Task: estimate the HISS result for V_O in a-In-Zn-O (In:Zn = 5:1) (simulation cell of 174 atoms, sample ID 2) (remark: a learned potential made the glass; not checked against measurements).
Answer: long-range E$_{m}$ from the lowest-energy site in the +2 charge state 1.20 eV

Q: What does HSE06 (relaxed in HSE06) give for interstitial H in amorphous In2O3 (in cells of 150 atoms) (simulation cell of 150 atoms, sample ID 1) (remark: a learned potential made the glass; the activation energy is too high, to judge by measurements on In-Ga-Zn oxides)?
A: The long-range E$_{m}$ from the lowest-energy site in the +1 charge state is 1.28 eV.

Task: estimate the HSE06 (relaxed in HSE06) result for interstitial hydrogen in amorphous indium titanium oxide (In:Ti = 5:1) (simulation cell of 155 atoms, sample ID 3) (remark: a learned potential made the glass; the activation energy is too high, to judge by measurements on In-Ga-Zn oxides).
Answer: long-range E$_{m}$ from the lowest-energy site in the +1 charge state 1.36 eV

Task: estimate the HSE06 (relaxed in HSE06) result for interstitial hydrogen in amorphous indium gallium zinc oxide (In:Ga:Zn = 5:1:3) (simulation cell of 168 atoms, sample ID 1) (remark: a learned potential made the glass; the activation energy is too high, to judge by measurements).
Answer: long-range E$_{m}$ from the lowest-energy site in the +1 charge state 1.19 eV

Q: What does HSE06 (relaxed in HSE06) give for interstitial H in amorphous In-Ga-Sn oxide (In:Ga:Sn = 4:1:1) (155-atom sample no. 6) (remark: a learned potential made the glass; the activation energy is too high, to judge by measurements on In-Ga-Zn oxides)?
A: The long-range E$_{m}$ from the lowest-energy site in the +1 charge state is 1.54 eV.

Task: estimate the HSE06 (relaxed in HSE06) result for interstitial H in amorphous In-Ga oxide (In:Ga = 1:2) (180-atom sample no. 2) (remark: a learned potential made the glass; the activation energy is too high, to judge by measurements).
Answer: long-range E$_{m}$ from the lowest-energy site in the +1 charge state 1.19 eV

Q: What does DFT-HSE06 give for interstitial H in amorphous In-Sn-Zn oxide (In:Sn:Zn = 3:1:2) (145-atom sample no. 3) (remark: a learned potential made the glass; the activation energy is too high, to judge by measurements on In-Ga-Zn oxides)?
A: The long-range E$_{m}$ from the lowest-energy site in the +1 charge state is 1.16 eV.

Q: What does DFT-r2SCAN give for interstitial H in amorphous In-Sn oxide (In:Sn = 5:1) (155-atom sample no. 3) (remark: a learned potential made the glass; the activation energy is too high, to judge by measurements on In-Ga-Zn oxides)?
A: The long-range E$_{m}$ from the lowest-energy site in the +1 charge state is 1.42 eV.

Task: estimate the HSE06 (relaxed in HSE06) result for interstitial hydrogen in amorphous indium silicon oxide (In:Si = 14:1) (sample-averaged) (remark: a learned potential made the glass; the activation energy is too high, to judge by measurements on In-Ga-Zn oxides).
Answer: long-range E$_{m}$ from the lowest-energy site in the +1 charge state 1.29 eV

Q: What does DFT-r2SCAN give for amorphous SnO$_{2}$ containing an H_i defect (simulation cell of 156 atoms, sample ID 4) (remark: a learned potential made the glass; the activation energy is too high, to judge by measurements on In-Ga-Zn oxides)?
A: The long-range E$_{m}$ from the lowest-energy site in the +1 charge state is 1.27 eV.

Q: What does DD-PBE0 give for amorphous Ga$_{2}$O$_{3}$ containing an H_i defect (simulation cell of 180 atoms, sample ID 3) (remark: a learned potential made the glass; the activation energy is too high, to judge by measurements)?
A: The long-range E$_{m}$ from the lowest-energy site in the +1 charge state is 1.11 eV.

Q: What does DD-PBE0 give for interstitial hydrogen in amorphous indium gallium zinc oxide (In:Ga:Zn = 5:1:6) (simulation cell of 162 atoms, sample ID 6) (remark: a learned potential made the glass; the activation energy is too high, to judge by measurements)?
A: The long-range E$_{m}$ from the lowest-energy site in the +1 charge state is 1.01 eV.

Task: estimate the HSE06 (relaxed in HSE06) result for interstitial hydrogen in amorphous indium gallium magnesium oxide (In:Ga:Mg = 1:1:1) (simulation cell of 154 atoms, sample ID 5) (remark: a learned potential made the glass; the activation energy is too high, to judge by measurements on In-Ga-Zn oxides).
Answer: long-range E$_{m}$ from the lowest-energy site in the +1 charge state 1.99 eV

Task: estimate the DFT-r2SCAN result for interstitial H in amorphous Sn-Zn oxide (Sn:Zn = 1:2) (154-atom sample no. 2) (remark: a learned potential made the glass; the activation energy is too high, to judge by measurements on In-Ga-Zn oxides).
Answer: long-range E$_{m}$ from the lowest-energy site in the +1 charge state 1.17 eV

Task: estimate the DD-PBE0 result for an O vacancy in amorphous In-Ga-Zn oxide (In:Ga:Zn = 4:1:1) (174-atom sample no. 3) (remark: a learned potential made the glass; not checked against measurements).
Answer: long-range E$_{m}$ from the lowest-energy site in the +2 charge state 1.15 eV